## aqueous [MoO(C₆H₅O₇)(H₂O)₂] complex, octahedral, doublet, ligand bound by 1 alcohol O and 2 carboxyl O, protonated at carboxyl O; ligand, in any protonation state: citrate
B3LYP-D4/C-PCM with 12 explicit outer waters results
average Mo–O_alc distance: 1.938 Å
mean length of the Mo–O bonds to the ligand's carboxyl donors: 2.152 Å
average Mo–O(oxo) bond length: 1.679 Å
mean Mo–O(water) bond distance: 2.085 Å
H-bond count with outer waters (solute as donor): 5
number of hydrogen bonds donated to the solute by outer-shell water molecules: 6